{"compound": "the gas-phase reaction SiI3N(C(CH3)(NCH3))(CH3) → CH3NC(CH3)NCH2 + SiHI3", "method": "transition-state theory on CCSD(T)//PBE0-D3(BJ) with Lindemann falloff", "remark": "the same calculation in ωB97M-V missed its lab check on main-group rates", "log10 of the rate constant in s⁻¹ (300 °C, in 100 Pa of N2)": -9.3}
{"compound": "amorphous SiBCN with 8% H (modelled as Si28B24N54C8H10)", "system": "reaction B-C + HF → B-F + H-C of one molecule with one B-C bond, at one 1.55 Å bond picked for a low transition state, with the attacked B bonded to 2 N and 1 C, and the leaving C to 3 B and 1 Si at angles of 93°, 99° and 105° to the bond", "method": "transition-state theory on r2SCAN+rVV10", "remark": "not checked against measurements; the glass is a bond-switching model; this glass's gap and easiest reactions may be those of defects; may be several orders of magnitude too high; no tunnelling or back reaction", "log10 of the rate constant in s⁻¹ (once the molecule is beside the bond, 25 °C)": -17.9, "log10 of the rate per bond in s⁻¹ (in equilibrium with the gas at 1 bar, 25 °C)": -17.9}
{"compound": "gas-phase reaction Al(CH3CH(CH2)CH3)Br2 → AlHBr2 + CH3C(CH2)CH3", "method": "transition-state theory on ωB97M-V//PBE0-D3(BJ) with Lindemann falloff", "remark": "this method missed its lab check on main-group rates", "log10 of the rate constant in s⁻¹ (300 °C, in 100 Pa of N2)": 1.5}
{"compound": "amorphous-phase HfSiO4", "system": "reaction Hf-O + NH3 → Hf-NH2 + H-O of one molecule with one Hf-O bond, attack at the Hf of one HfO7 unit, 2.16 Å bond taken as typical, leaving O shared by 3 Hf at 90° and 147° to this bond", "method": "transition-state theory on r2SCAN+rVV10", "remark": "not checked against measurements; a learned potential made the glass; other bonds change too; the search is unsure in glasses with a metal; includes the molecule's move from another atom, where it may react more easily; the attacked bond doesn't fully break; no tunnelling or back reaction", "log10 of the rate constant in s⁻¹ (once the molecule is beside the bond, 400 °C)": -2.3, "log10 of the rate constant in s⁻¹ (once the molecule is beside the bond, 900 °C)": 4.2}
{"compound": "the gas-phase reaction tmeda → CH3N(CH3)CHCH2 + HN(CH3)2", "system": "tmeda: tetramethylethylenediamine", "method": "transition-state theory on PBE0-D3(BJ) with Lindemann falloff", "remark": "the same calculation in ωB97M-V missed its lab check on main-group rates", "log10 of the rate constant in s⁻¹ (300 °C, in 100 Pa of N2)": -9.6}
{"compound": "outward diffusion of H at the Al-terminated Al3Ta(110) surface", "system": "the most weakly bound atom of an adsorbed layer of 10.0 H atoms/nm² (7 per cell), with the others left on the surface, from its most stable site up to 2.15 Å deep to that on the surface, no tunneling", "method": "BEEF-vdW + harmonic transition-state theory on rescaled rev-vdW-DF2 geometries and vibrations", "remark": "not checked against measurements", "log10 of the rate constant in s⁻¹ (200 °C)": 10.9, "log10 of the rate constant in s⁻¹ (300 °C)": 11.3, "log10 of the rate constant in s⁻¹ (400 °C)": 11.5}
{"compound": "gas-phase reaction Al(CH3CH(CH3)O)I2 → Al(CH3)I2 + CH3CHO", "method": "transition-state theory on CCSD(T)//PBE0-D3(BJ) with Lindemann falloff", "remark": "the same calculation in ωB97M-V missed its lab check on main-group rates; the saddle lies below the separated products", "log10 of the rate constant in s⁻¹ (300 °C, in 100 Pa of N2)": -1.1}
{"compound": "the gas-phase reaction Al(CH2CHCH2)(CH3)2 → Al(CH3) + CH3CH2CHCH2", "method": "transition-state theory on CCSD(T)//PBE0-D3(BJ) with Lindemann falloff", "remark": "the same calculation in ωB97M-V missed its lab check on main-group rates", "log10 of the rate constant in s⁻¹ (300 °C, in 100 Pa of N2)": -11.0}
{"compound": "carbon in-diffusion at the Al-terminated (001) surface of θ-CuAl2", "system": "θ_C = 1.4 atoms/nm², lowest surface minimum → lowest subsurface minimum ≤ 2.15 Å deep", "method": "r2SCAN+rVV10 + harmonic transition-state theory on rescaled rev-vdW-DF2 geometries and vibrations", "remark": "not checked against measurements", "log10 of the rate constant in s⁻¹ (200 °C)": -1.6, "log10 of the rate constant in s⁻¹ (300 °C)": 1.0, "log10 of the rate constant in s⁻¹ (400 °C)": 2.8}
{"compound": "amorphous-phase HfO2", "system": "reaction Hf-O + H2O → Hf-OH + H-O of one molecule with one Hf-O bond, single representative site, r(Hf–O) = 2.2 Å, 6 O on the attacked Hf, 4 Hf on the leaving O, angles to the bond 99°/102°/105°", "method": "transition-state theory on r2SCAN+rVV10", "remark": "not checked against measurements; a learned potential made the glass; other bonds change too; may be several orders of magnitude too high; the search is unsure in glasses with a metal; includes the molecule's move from another atom, where it may react more easily; rough, as the saddle's unstable mode wasn't resolved; the attacked bond doesn't fully break; a higher saddle may lie on the way; no tunnelling or back reaction", "log10 of the rate constant in s⁻¹ (once the molecule is beside the bond, 25 °C)": -37.1}
{"compound": "inward diffusion of C at the Rh(110) surface", "system": "1.6 C atoms/nm², from its most stable site on the surface to that up to 2.15 Å deep", "method": "RPBE + harmonic transition-state theory on rescaled rev-vdW-DF2 geometries and vibrations", "log10 of the rate constant in s⁻¹ (200 °C)": 4.5, "log10 of the rate constant in s⁻¹ (300 °C)": 6.0, "log10 of the rate constant in s⁻¹ (400 °C)": 7.1}
{"compound": "the gas-phase reaction AlH2Cl → AlH + HCl", "method": "transition-state theory on r2SCAN-D4//PBE0-D3(BJ) with Lindemann falloff", "remark": "the same calculation in ωB97M-V missed its lab check on main-group rates; the saddle lies below the separated products", "log10 of the rate constant in s⁻¹ (300 °C, in 100 Pa of N2)": -15.1}
{"compound": "subsurface N migration toward the (111) surface of Ir", "system": "weakest-bound of 3 N adatoms per supercell (5.2 atoms/nm²), from its preferred site 2.15 to 4.3 Å below the surface to its preferred subsurface site in the top 2.15 Å, others still adsorbed", "method": "BEEF-vdW + harmonic transition-state theory on rescaled rev-vdW-DF2 geometries and vibrations", "remark": "not checked against measurements", "log10 of the rate constant in s⁻¹ (200 °C)": -7.4, "log10 of the rate constant in s⁻¹ (300 °C)": -3.8, "log10 of the rate constant in s⁻¹ (400 °C)": -1.3}
{"compound": "inward hopping of H at the Si termination of NiSi2(111)", "system": "the most weakly bound atom of an adsorbed layer of 9.8 H atoms/nm² (5 per cell), with the others left on the surface, from its most stable site on the surface to that up to 2.58 Å deep, no tunneling", "method": "r2SCAN+rVV10 + harmonic transition-state theory on rescaled rev-vdW-DF2 geometries and vibrations", "remark": "not checked against measurements", "log10 of the rate constant in s⁻¹ (200 °C)": -3.0, "log10 of the rate constant in s⁻¹ (300 °C)": -0.2, "log10 of the rate constant in s⁻¹ (400 °C)": 1.8}
{"compound": "gas-phase reaction Al(CH2CHCH2)Cl2 → Al(CH2CHCH)Cl + HCl", "method": "transition-state theory on PBE0-D3(BJ) with Lindemann falloff", "remark": "the same calculation in ωB97M-V missed its lab check on main-group rates; the saddle lies below the separated products", "log10 of the rate constant in s⁻¹ (300 °C, in 100 Pa of N2)": -7.0}
{"compound": "amorphous-phase Si4O5N2", "system": "reaction Si-N + HF → Si-F + H-N of one molecule with one Si-N bond, one representative 1.73 Å bond, attacked Si coordinated by 2 O and 2 N, leaving N by 3 Si at 107° and 129° to that bond", "method": "transition-state theory on r2SCAN+rVV10", "remark": "not checked against measurements; a learned potential made the glass; may be several orders of magnitude too high; the attacked bond doesn't fully break; no tunnelling or back reaction", "log10 of the rate constant in s⁻¹ (once the molecule is beside the bond, 25 °C)": -9.1, "log10 of the rate per bond in s⁻¹ (in equilibrium with the gas at 1 bar, 25 °C)": -9.3}